Simulation summary

We ran rMGGAC on tetragonal As2 Ca1 Cd2 [I4/mmm] (using the CaAg<sub>2</sub>As<sub>2</sub> cell parameters) and found that its DOS within ~0.2 eV of E<sub>F</sub> is 0.214 states/eV per atom. We ran vdW-DF2 on Cu2SnBr6 [R-3] (at 8 GPa) (remark: without LO-TO splitting) and found that its highest Γ-point phonon frequency is 193 cm^-1. We ran r2SCAN+SOC on monoclinic C1 N2 Nb2 W1 [Pm] and found that its DOS within ~0.4 eV of E<sub>F</sub> is 0.162 states/eV per atom. When orthorhombic Al1 As2 In4 Sb3 [Imm2] is calculated with HSE06, the mean atomic volume is 31.2 A^3/atom. When Ru7Pt [P-6m2] is calculated with PET-OMAD-S (machine-learned potential) (remark: without LO-TO splitting), the highest Γ-point phonon frequency is 262 cm^-1. We ran PBEsol on monoclinic Cd2 Pb4 S3 Se3 [C2/m] and found that its directionally averaged hole effective mass (harmonic mean) is 0.202 mₑ. When tetragonal Ir2 Rh1 V1 [P4/mmm] (+1% biaxial strain parallel to (110)) is calculated with r2SCAN (remark: without LO-TO splitting), the highest Γ-point phonon frequency is 214 cm^-1. We ran PET-MAD-S 1.6 (machine-learned potential) on V5Cu [Cmmm] and found that its formation energy per atom is 0.07 eV/atom.